First-principles data

At the rev-vdW-DF2 level, H atom transfer from adsorbed CH3C to the Al-terminated Al3Ta(110) surface, leaving CH2C* (remark: not checked against measurements) shows a reaction energy relative to isolated adsorbed species, without coadsorbate interactions of 0.54 eV. At the r²SCAN+rVV10//rev-vdW-DF2 level, CHNH* → HCN* + H* on N/Ti-terminated TiN(100) (remark: not checked against measurements) shows a reaction energy relative to isolated adsorbed species, without coadsorbate interactions of 0.84 eV. According to RPBE//rev-vdW-DF2, RuO(CHD)(ad) → RuO(ad) + CHD(ad) on ruthenium (0001) (chd: 1,3-cyclohexadiene) (remark: this method puts whole depositions too far uphill) has a reaction energy relative to isolated adsorbed species, without coadsorbate interactions of 0.04 eV. At the rev-vdW-DF2 level, *CHC(C)OH → *CHC(C)O + *H over Rh(211) (remark: not checked against measurements) shows a reaction energy relative to isolated adsorbed species, without coadsorbate interactions of 0.17 eV. According to r²SCAN+rVV10//rev-vdW-DF2, SiBr3I* → SiBr3* + I* on the Si-terminated tetragonal MoSi2(112) surface (remark: not checked against measurements; an adsorbate has partly split) has a reaction energy relative to isolated adsorbed species, without coadsorbate interactions of -1.55 eV. At the RPBE//r²SCAN+rVV10 level, the etch step *MoF4 + *F → MoF5(g) (the Mo is an adatom, and takes F from the terrace) on Mo(110) with a terrace F coverage of 8.0 nm⁻² (1.12 nm² slab cell) (remark: not checked against measurements; the product is barely a minimum) shows a ΔE to the adsorbed final state, prior to desorption of 0.50 eV. According to RPBE//rev-vdW-DF2, the hydrogen-transfer step CH3CH2OH* + Me-amd* → CH3CH2O* + HMe-amd* over Cu(111) (HMe-amd: N,N'-dimethylacetamidine, Me-amd: N,N'-dimethylacetamidinate) (remark: not checked against measurements) has a reaction energy relative to isolated adsorbed species, without coadsorbate interactions of -0.06 eV. At the rev-vdW-DF2 level, dissociation of adsorbed B2 into 2 adsorbed B atoms on Ni/Si-terminated NiSi(111) (remark: not checked against measurements) shows a reaction energy relative to isolated adsorbed species, without coadsorbate interactions of -0.63 eV.